cubic OsAl in No. 221, silver diffusion by exchange with a vacancy, on the Os sublattice, in a pair with one Os vacancy by RPBE on r2SCAN geometries (remark: not checked against measurements; an upper bound; activation energies built on it missed their lab check) → migration barrier (in all three dimensions) 2.91 eV, top of the highest hop in which the guest moves (above the lowest guest-vacancy pair) 1.65 eV
diffusion of the pair of substitutional Mn and a vacancy on Al sites along the Σ3 (111)[1-10] symmetric tilt grain boundary in CsCl-type RhAl by r2SCAN (remark: not checked against measurements) → migration barrier (along [1-10]) 2.40 eV, migration barrier (along [11-2]) 2.40 eV, migration barrier in the easiest direction minus the bulk's -0.32 eV, migration barrier in the easiest direction minus the bulk's, plus the segregation energy -1.08 eV
diffusion of the N vacancy along the Σ5 (210)[001] symmetric tilt grain boundary in rock-salt ZrN by PBEsol (remark: not checked against measurements) → migration barrier (along [001]) 2.06 eV, migration barrier (along [1-20]) 2.31 eV, migration barrier in the easiest direction minus the bulk's -1.56 eV, migration barrier in the easiest direction minus the bulk's, plus the segregation energy -1.43 eV
cubic hafnium nitride in No. 225, iridium diffusion by exchange with a vacancy, on the Hf sublattice, in a pair with one Hf vacancy by RPBE on r2SCAN geometries (remark: not checked against measurements; activation energies built on it missed their lab check) → migration barrier (in all three dimensions) 2.57 eV, top of the highest hop in which the guest moves (above the lowest guest-vacancy pair) 0.63 eV
Ti2CN in I41/amd, Cr migration by the interstitial mechanism, an ordered alloy by RPBE on r2SCAN geometries (remark: not checked against measurements) → migration barrier (along [100]) 0.51 eV, migration barrier (in all three dimensions) 0.99 eV, solution energy at the highest saddle (against bulk Cr) 7.27 eV
cubic hafnium carbide in No. 225, cadmium diffusion by exchange with a vacancy, on the Hf sublattice, in a pair with one Hf vacancy by RPBE on r2SCAN geometries (remark: not checked against measurements; a lower resting form isn't counted; a lower path may be missing; activation energies built on it missed their lab check) → migration barrier (in all three dimensions) 3.96 eV, top of the highest hop in which the guest moves (above the lowest guest-vacancy pair) 3.31 eV
diffusion of the pair of substitutional Sn and a vacancy on Al sites along the Σ5 (310)[001] symmetric tilt grain boundary in θ-CuAl2 by PBEsol (remark: not checked against measurements) → migration barrier (along [001]) 1.27 eV, migration barrier (along [1-30]) 2.08 eV, migration barrier in the easiest direction minus the bulk's 0.56 eV, migration barrier in the easiest direction minus the bulk's, plus the segregation energy -0.54 eV
cubic RuTi in No. 221, hafnium diffusion by exchange with a vacancy, on the Ti sublattice, in a pair with one Ti vacancy by PBEsol on r2SCAN geometries (remark: not checked against measurements; activation energies built on it missed their lab check) → migration barrier (in all three dimensions) 2.77 eV, top of the highest hop in which the guest moves (above the lowest guest-vacancy pair) 2.77 eV